Computed values

Formula, Space group, Case, Theory, Remark, Result
cubic Y2O3, Ia-3, "vacancy of O next to a vacancy of Y, charge -3, on the Y site with 6 O at 2.28 Å", r2SCAN meta-GGA, the vacancy's electrons may be shared out unevenly, net Bader charge of one yttrium atom located 3.5 Å from the centre of the defect 2.19 e; net Bader charge of one oxygen atom located 3.6 Å from the centre of the defect -1.50 e; net Bader charge of one oxygen atom located 3.7 Å from the centre of the defect -1.48 e; net Bader charge of one yttrium atom located 3.7 Å from the centre of the defect 2.19 e; Bader charge of one O atom 3.8 Å from the defect center (lower value of the 2 types at that distance) -1.49 e; Bader charge of one O atom 3.8 Å from the defect center (higher value of the 2 types at that distance) -1.42 e
interstitially incorporated Y in amorphous Ta4N, -, "inserted into the largest voids, then relaxed, average over sites", r2SCAN meta-GGA, a learned potential made the glass, Bader charge of Y at its equilibrium site 1.37 e; Bader atomic volume of Y in the relaxed resting position 14.5 Å³; on-site magnetic moment of yttrium in its relaxed configuration 0 μB; relaxed NN distance around Y 2.42 Å
interstitially incorporated Y in amorphous Ni50Zr50, -, "inserted into the largest voids, then relaxed, average over sites", r2SCAN meta-GGA, a learned potential made the glass, Bader charge of Y at the saddle point of the lowest-barrier hop 1.33 e; Bader volume of Y at the saddle point of the lowest-barrier hop 15.9 Å³; magnetic moment on Y at the transition state for the lowest-energy-barrier hop 0 μB; closest-atom distance from Y at the transition state of the lowest-barrier diffusion hop 2.58 Å
HfZrO4, Pc, "C on O's site next to Y on Hf's site, polar orthorhombic phase, Hf and Zr in alternate (001) planes, charge -1, on the O site with 2 Hf at 2.12 to 2.24 Å and 2 Zr at 2.15 to 2.26 Å, atom: Y with 7 O at 2.22 to 2.98 Å and 1 C at 2.45 Å, part of the defect", r2SCAN meta-GGA, -, ground-state Bader charge of Y 2.21 e
w-AlN, -, "Y replacing Al complexed with Zr replacing Al, charge +1, atom: Y with 5 N at 2.15 to 3.04 Å, part of the defect", r2SCAN meta-GGA, -, ground-state Bader charge of Y 1.95 e